First-principles data

compound, symmetry, functional, computed VBM–CBM gap [eV]
cubic Li3LuO3, "Pm-3m, #221", DD-RSH-CAM with spin-orbit coupling, 5.06